Calculated properties

## alpha-Ga2O3 (R-3c), Zr on Ga's site, charge +1, no free-carrier scattering, averaged over directions
PBEsol (partly with r2SCAN force constants) + T-matrix and Boltzmann transport results
remark: the same calculation in r2SCAN missed its lab check on dopants that give free carriers; the defect's scattering is probably a little low
number density of defects degrading the 300 K lattice thermal conductivity by 10%: 1.4e+20 per cm³

## amorphous SiO2 with 4.1 OH per nm², reaction O-H* + MoO2Cl2 → O-MoO2Cl* + HCl at a full inhibitor layer of (diethylamino)trimethylsilane (bound by SiMe3(NEt2) + H* → SiC3H9* + C4H11N; 2.8 per nm²), less one molecule per cell,, 1.45 nm² cell, gas at 10 Pa
transition-state theory on optB88-vdW//r2SCAN+rVV10 results
remark: not checked against measurements; one patch of a glass that a learned potential made; the slab has a lower form; with estimated vibrations
lg(r_net / s⁻¹) per site, competing pathways excluded, T = 250 °C: -1.4
lg(r_net / s⁻¹) per site, competing pathways excluded, T = 400 °C: -1.1
lg(r_net / s⁻¹) per site, competing pathways excluded, T = 550 °C: -0.9